substitutional Mg_Hf defect at the (100) 180° domain wall of Pca2_1 Hf0.5Zr0.5O2, tetragonal mode flipped across the wall, polar layers aligned, alternating cation planes along c, charge state -2, fractional position (0, 0, 0) in the non-polar parent cell, 1 defect per 51 Å² of wall
functional: r2SCAN on r2SCAN+rVV10 geometries
remark: not checked against measurements; the wall slides freely from some places; uncorrected for its images' field, which can attract the wall
Eb to the domain wall (positive if attractive): 0.257 eV

silicon replacing hafnium paired with a vacancy of oxygen at the 180-degree domain wall on (100) in polar orthorhombic (Pca21) HfO2, tetragonal order reversed, polar layers in registry, q = 0 e, defect sites (0, 0, 0) and (0.25, -0.25, 0.25) referred to the non-polar parent cell, O site with CN = 3, 1 defect / 51 Å² of wall
functional: PBEsol on r2SCAN+rVV10 geometries
remark: not checked against measurements; the defect partly reverses its neighbours; the wall is held partway through a step, so it depends on the defects' spacing
Eb to the domain wall (positive if attractive): 0.736 eV

La in place of Hf at the 180° domain wall on (010) in polar orthorhombic (Pca21) HfO2, with the tetragonal pattern kept and the polar layers in register, at -2% biaxial strain across the polar axis, charge -1, defect at (0, 0, 0) of the non-polar parent's cell, one defect per 52 Å² of wall
functional: PBEsol on r2SCAN+rVV10 geometries
remark: not checked against measurements; the wall slides freely from some places; uncorrected for its images' field, which can attract the wall
Eb to the domain wall (positive if attractive): 0.360 eV

Pb on the Ba site at the 180° ferroelectric domain wall on the (100) plane in tetragonal BaTiO3, a and b fixed to the SrTiO3 lattice, q = 0, defect site (0, 0, 0) in the paraelectric reference cell, 65 Å² of wall per defect
functional: r2SCAN+rVV10
remark: not checked against measurements; the defect partly reverses its neighbours
Eb to the domain wall (positive if attractive): 0.000 eV
abs(ΔE) between the two domains: 0.000 eV

Sc on the Ti site at the 180° ferroelectric domain wall on the (100) plane in tetragonal BaTiO3, a and b fixed to the SrTiO3 lattice, q = -1, defect site (0.5, 0.5, 0.5) in the paraelectric reference cell, 65 Å² of wall per defect
functional: HSE06 on r2SCAN+rVV10 geometries
remark: not checked against measurements; uncorrected for its images' field, which can attract the wall
Eb to the domain wall (positive if attractive): 0.032 eV
abs(ΔE) between the two domains: 0.001 eV

tetragonal PbTiO3:W (W_Ti at a head-to-tail 90° DW, wall plane (101)), one defect per 89 Å² of domain wall, in charge state +2, at reduced coordinates (0.5, 0.5, 0.5) of the nonpolar parent cell
functional: PBEsol on r2SCAN+rVV10 geometries
remark: not checked against measurements; the periodic cell distorts the wall's potential step; uncorrected for its images' field, which can attract the wall
Eb to the domain wall (positive if attractive): 0.086 eV
abs(ΔE) between the two domains: 0.000 eV

tetragonal Mn-doped PbTiO3 with the Mn_Ti–V_O pair sitting at its 180° (100) domain wall, a and b constrained to the SrTiO3 lattice, 0 charge state, sites at (0.5, 0.5, 0.5) and (0.5, 0.5, 0) in units of the non-polar reference cell, wall area per defect 65 Å²
functional: PBEsol on r2SCAN+rVV10 geometries
remark: not checked against measurements; one structure has almost no gap; the defect partly reverses its neighbours; the wall slides freely from some places
Eb to the domain wall (positive if attractive): 0.084 eV